Cu2O (cuprous oxide) (space group Pn-3m, no. 224), complex of a Cl-on-O substitution and a N-on-O substitution, q = 0, point group Cs by HSE06 at r2SCAN's lattice (remark: the structure may be metastable in r2SCAN) => mean N–Cu distance (defect N to 4 Cu neighbours) 1.856 Å